Simulation summary

Task: estimate the ωB97M-V//ωB97X-D3(BJ) result for gaseous SiEtCl3 (name: trichloro(ethyl)silane).
Answer: cation relaxation energy (E_relaxed − E_neutral geometry) -0.91 eV

Q: What does r2SCAN + SOC + Boltzmann transport with a constant mean free path give for hexagonal ScAgGe (P-62m) (r2SCAN structure) (remark: the same calculation in r2SCAN missed its lab check; the mean Hall coefficient's sign depends on the scattering that is assumed; so anisotropic that a polycrystal's value can lie far from the mean)?
A: The 295 K ordinary Hall coeff. (low field, B along a, − for electrons, + for holes) is -44.9 ×10⁻¹⁰ m³/C, the ordinary weak-field Hall coefficient at 295 K with the field along the c axis (negative for electron-like carriers) is 62.6 ×10⁻¹⁰ m³/C and the ordinary RH at 295 K (low-field limit, directional average, negative if electron-like) is -9.09 ×10⁻¹⁰ m³/C.

Task: estimate the r2SCAN with a full core hole result for the O atom (of those within 4 Å) whose 1s level changes most at an O vacancy (charge 0) in amorphous In-Ga-Zn oxide (In:Ga:Zn = 1:3:2) (remark: such values missed their lab check; a learned potential made the glass).
Answer: onset energy of oxygen K-shell absorption (0.25 Mb crossing, 1 eV spectral broadening, calibrated with the measured ZnO peak, average of the 3 atoms with bonds to 1 In and 2 Ga) 531.95 eV, photon energy at which the O K-edge absorption cross-section rises to 0.25 Mb (mean of the 3 sites where the absorber is bonded to 1 In, 2 Ga and 1 Zn, 1 eV broadening, calibrated on the experimental ZnO peak) 532.28 eV, E_centroid (O K-edge XAS, 528–548 eV, 1 eV broadening, calibrated to expt. ZnO peak, avg. of 16 sites) 538.67 eV, minimum over 16 sites of the intensity-weighted mean energy of the O K-edge absorption in the 528–548 eV range, with 1 eV broadening and calibration to the measured ZnO peak 538.27 eV, O K-edge NEXAFS centroid position over 528–548 eV, highest among 16 sites, after broadening by 1 eV and aligning to the peak measured for ZnO 538.96 eV and 1-standard-deviation spread in the center of gravity of the O K-edge absorption spectrum over 16 sites 0.18 eV

Task: estimate the HSE06 on r2SCAN+rVV10 geometries result for a free-standing (010) film of 3 cation layers cut from brookite (Pbca) TiO2 (indexed on a 9.2 × 5.4 × 5.1 Å cell, bare) (remark: not checked against measurements; the k-mesh can miss a band edge).
Answer: depth of the bulk conduction band minimum below the mean vacuum level of the two faces 4.17 eV

Task: estimate the r2SCAN-D4//ωB97X-D3(BJ) result for gaseous MoCp(allyl)(CO) (name: (allyl)(carbonyl)(cyclopentadienyl)molybdenum) (remark: a ground state's spin is unsure).
Answer: S–T gap E_triplet − E_singlet (without ZPVE) 0.11 eV

Task: estimate the ωB97M-V/C-PCM//B3LYP-D4 result for the aqueous cleavage of the Ge-O bond of Ge(GeH3)3-OH (a cluster model of germanium) by F⁻ (3 further explicit waters, etchant at 1 mol/L, associative path) (remark: this method missed its lab check; the change with temperature is unreliable).
Answer: log10 of the per-bond transition state theory rate in s⁻¹ at 80 °C in 1 M etchant 0.7

Q: What does scalar-relativistic LDA give for an isolated neutral S–Ta atom pair (lowest electronic state found, relative to the separate atoms) (remark: not checked against measurements; lacks spin-orbit coupling, which matters here)?
A: The potential energy of interaction with the atoms 0.9 Å apart is 193.1 eV, the potential energy of interaction with the atoms 1 Å apart is 120.0 eV, the potential energy of interaction with the atoms 1.1 Å apart is 75.10 eV, the potential energy of interaction with the atoms 1.2 Å apart is 46.82 eV, the potential energy of interaction with the atoms 1.3 Å apart is 28.42 eV and the potential energy of interaction with the atoms 1.4 Å apart is 15.30 eV.

Task: estimate the PBEsol result for C at an interstitial site of the asymmetric (1 -5 5)/(-7 -1 1) grain boundary (Σ17, 61.9°) in fluorite CoSi2 (site ranked 1 of 107 from the most stable by a learned potential, 0.99 solute atoms per nm²) (remark: not checked against measurements; may depend on the cell's size).
Answer: segregation energy relative to the most stable site in bulk CoSi2 (negative if bound) -1.02 eV

Q: What does HSE06 ΔSCF on r2SCAN+rVV10 geometries give for a surface Mg atom (bonded to 5 O, and to F of the adsorbate; 2.2 Å below the adsorbate-free surface's top heavy atom) beside reacted CF2 (split into CO (with O from the slab, on Mg) and 2 × F (on Mg)) on clean (100)-oriented MgO surface (coverage 0.71 per nm²) (remark: its lab check passed, but had no case like this; other products may be lower)?
A: The Mg 2p3/2 binding energy shift relative to the substrate peak is 0.33 eV.

Task: estimate the scalar-relativistic r2SCAN result for an isolated pair of neutral P and Br atoms (lowest electronic state found, positive if the Br end is positive).
Answer: μ at 1.1 Å separation 2.40 D, μ at 1.2 Å separation 2.31 D, μ at 1.3 Å separation 2.26 D, μ at 1.4 Å separation 2.18 D, μ at 1.5 Å separation 2.06 D and μ at 1.6 Å separation 1.88 D

Task: estimate the B2GP-PLYP-D3(BJ)//ωB97X-D3(BJ) result for gaseous Ir(CO)(CNMe) (name: carbonyl(methyl isocyanide)iridium) (remark: not checked against measurements; includes a large, rough spin-orbit shift).
Answer: vertical electron affinity EA_v 0.77 eV

Q: What does r2SCAN give for an O atom (neighbours Zn at 1.90 Å (which has 4 O), Zn at 2.00 Å (3 O), Zn at 2.02 Å (5 O), In at 2.09 Å (6 O); 3.14 Å from the defect) at an O vacancy (charge +1; the missing O was bonded to 4 Zn; nearest metals Zn at 1.8 Å, Zn at 2.1 Å, Zn at 2.7 Å, Zn at 2.8 Å and Ga at 3.5 Å) in non-crystalline In–Ga–Zn oxide with [In]:[Ga]:[Zn] = 1:3:6 (remark: a learned potential made the glass; this form is never the stable one in HSE06)?
A: The local s spin magnetization inside the PAW sphere is 0.005 electrons and the spin-up minus spin-down p occupancy of the atom's PAW sphere is 0.042 electrons.